When the reaction Se-Se + CH3OH → Se-OCH3 + H-Se of one molecule with one Se-Se bond in GeSe2 (amorphous) (representative 2.35 Å Se–Se bond, attacked Se with 1 Se + 1 Ge neighbours, leaving Se with 1 Se + 1 Ge at 97° to the bond) is calculated with r²SCAN+rVV10 (remark: a learned potential made the glass; includes a lasting rearrangement of the glass), the zero-point correction ΔE_ZPE for the intact molecule adjacent to the bond before reaction (vs. isolated molecule and pristine glass) is 0.03 eV, the zero-point energy (ZPE) contribution to the transition state energy, referenced to the isolated molecule and the empty glass is -0.09 eV and the zero-point energy correction to the reaction energy (relative to the free gas and the empty glass) is -0.07 eV.
We ran r²SCAN+rVV10 on the reaction C=C + NH3 → C(NH2)-CH of one molecule with one C=C bond in hydrogenated amorphous carbon (a-C:H) with 36% H (modelled as C96H54) (at one 1.34 Å bond picked as typical, with the attacked C bonded to 1 H and 2 C, and the double bond's other C to 3 C at angles of 117° and 126° to the bond) (remark: the glass is a bond-switching model) and found that its zero-point correction ΔE_ZPE for the intact molecule adjacent to the bond before reaction (vs. isolated molecule and pristine glass) is 0.11 eV, its zero-point energy (ZPE) contribution to the transition state energy, referenced to the isolated molecule and the empty glass is 0.01 eV and its zero-point energy correction to the reaction energy (relative to the free gas and the empty glass) is 0.22 eV.
We ran r²SCAN+rVV10 on the reaction P-O + H2S → P-SH + H-O of one molecule with one P-O bond in borophosphosilicate glass (Si28B6P4O75, B:P:Si = 3:2:14) (one reaction site chosen for a low transition state: 1.58 Å bond, attacked P 4-fold coordinated by O, leaving O linked to 1 P and 1 Si at 131° from the bond) (remark: the glass is a bond-switching model) and found that its zero-point correction ΔE_ZPE for the intact molecule adjacent to the bond before reaction (vs. isolated molecule and pristine glass) is 0.06 eV and its zero-point energy correction to the reaction energy (relative to the free gas and the empty glass) is 0.14 eV.
When the reaction Si-O + CH3OH → Si-OCH3 + H-O of one molecule with one Si-O bond in porous OSG (SiCOH) with CH3/Si = 2/3 (Si27C18O45H54 cell) (at a typical Si–O–Si linkage of 150°, breaking bond 1.62 Å, target Si bonded to 3 O and 1 C, leaving O to 2 Si) is calculated with r²SCAN+rVV10 (remark: the glass is a bond-switching model), the zero-point correction ΔE_ZPE for the intact molecule adjacent to the bond before reaction (vs. isolated molecule and pristine glass) is 0.03 eV, the zero-point energy (ZPE) contribution to the transition state energy, referenced to the isolated molecule and the empty glass is -0.05 eV and the zero-point energy correction to the reaction energy (relative to the free gas and the empty glass) is 0.05 eV.